Task: estimate the r²SCAN result for an In atom (bonded to 6 O; 3.82 Å from the defect) at an O vacancy (charge 0; the missing O was bonded to 2 In and 1 Zn; nearest metals In at 1.6 Å, In at 1.7 Å, Zn at 2.2 Å, Ga at 3.2 Å and Zn at 3.3 Å) in amorphous InGaZnO4 of low density (5.24 g/cm³) (remark: not checked against measurements; a learned potential made the glass; with the core hole its sign may differ).
Answer: initial-state In 1s binding-energy shift (relative to its element's mean in the defect-free film) 0.01 eV and initial-state In 1s binding-energy shift (relative to the same atom without the defect) 0.15 eV